Calculated properties

At the r2SCAN+D3(BJ) level, ZnRhSr2 (R3m) shows a near-Fermi-level density of states (DOS, window half-width ≈ 0.2 eV) of 0.711 states/eV per atom and an average Fermi velocity of 4.263 10⁵ m/s. According to hybrid DFT (HSE06), GaRu3Sc4 (R-3m) has a near-Fermi-level density of states (DOS, window half-width ≈ 0.4 eV) of 0.409 states/eV per atom. At the MACE-MPA-0 (machine-learned potential) level, Ni5HfSc4 (P4/mmm) shows a second-order elastic constant C44 of 41.21 GPa, a VRH Poisson's ratio of 0.317, a polycrystalline longitudinal sound velocity of 5.038 km/s, a speed of sound (shear waves, polycrystal) of 2.610 km/s and a θD from elastic constants of 344.3 K. At the DFT (PBEsol) level, InGa4N2As3 (R3m) (remark: without LO-TO splitting) shows a highest Γ-point phonon frequency of 604 cm⁻¹. At the r2SCAN+D3(BJ) level, a 2D sheet of SnCu2Cl6 (R3) (2 layers thick) (remark: doubtful) shows an ionisation energy of 6.04 eV. According to DFT (PBEsol), the (110) surface plane of half-Heusler RhHfAs (8.5 Å thick film) has a WF of 4.03 eV. At the DFT (PBEsol) level, RhCo3Sb8 (P1) shows a V/N of 20.1 Å³/atom. At the DFT (r2SCAN) level, ordered WAl0.5In0.5O4 (Pmmm) shows a volumetric mass density of 7.854 g/cc, an average nearest-neighbor distance of 1.915 Å, a lattice constant a of 3.041 Å, a b-axis lattice constant of 6.596 Å, a lattice constant c of 6.719 Å and an average distance from Al to its 6 nearest neighbors of 2.008 Å. According to DFT (PBEsol), AlRhCa2 (R3m) (remark: doubtful) has an average Fermi velocity of 4.224 10⁵ m/s. At the DFT (r2SCAN) level, La2AgAs2S (C2/m) shows a hole effective mass (harmonic mean over directions) of 0.514 m0. At the DFT (PBEsol) level, the (11-20) surface plane of LuLi2KSb2 (P-3m1) (11.5 Å thick film) shows an ionisation energy of 3.56 eV. According to PET-OMat-S (machine-learned potential), Sn4Pd7NiHf4 (P-43m) has a ΔHf of -0.67 eV/atom.